| crystal | symmetry | functional | remark | energy of mixing from PbSbO2Cl and SnSbO2Cl in the Cmcm structure [meV/atom] |
|---|---|---|---|---|
| SnPbSb$_{2}$O$_{4}$Cl$_{2}$ | Amm2, orthorhombic | DFT (r2SCAN) | doubtful: it includes the strain energy of another functional's geometry | -2.607 |